[DFT (LDA)] Al₃PAs₂ in I4̄m2, no. 119, (100) surface plane, t_film = 4.0 Å: CBM depth below vacuum = 4.00 eV
[r2SCAN+D4] Cs2CaCdI6 in P-3m1, (10-10) surface, 7.1 Å film: CBM depth below vacuum = 2.60 eV
[DFT-HSE06] KLiZnTe2 in C2/m, (100) surface, 18.0 Å film: CBM depth below vacuum = 2.24 eV
[DFT-r2SCAN] MgCd₂Se₃ in C2/m, no. 12, (100) surface plane, t_film = 11.8 Å: CBM depth below vacuum = 4.13 eV
[DFT-PBEsol] ordered Cd₀.₇₅Zn₀.₂₅S₀.₅Se₀.₅ in Amm2, no. 38, (010) surface plane, t_film = 5.3 Å: CBM depth below vacuum = 3.85 eV
[DFT-PBEsol] orthorhombic perovskite yttrium scandate, (001) surface plane, t_film = 8.1 Å: CBM depth below vacuum = 2.30 eV
[DFT-PBEsol] ZrReS₄, tantalum-for-rhenium substitution (Ta_Re) in a sheet, site fraction 1/6: CBM depth below vacuum = 5.67 eV
[DFT-HSE06] Mg₂HgS₃ in Fdd2, no. 43, (010) surface plane, t_film = 6.1 Å: CBM depth below vacuum = 3.40 eV
[r2SCAN+D3(BJ)+SOC] Sb2AsS2 in C2/m, sheet, 3 layers: CBM depth below vacuum = 3.77 eV
[rVV10] Sb₂SSe₂ in R3m, no. 160, atomically thin sheet, N = 2 layers (remark: doubtful): CBM depth below vacuum = 5.77 eV
[DFT-PBEsol] CsAlH2 in Cmcm, (100) surface, 14.8 Å film: CBM depth below vacuum = 2.13 eV
[HISS+SOC] Sr₂PdO₄ in Pbam, no. 55, (010) surface plane, t_film = 14.6 Å: CBM depth below vacuum = 2.43 eV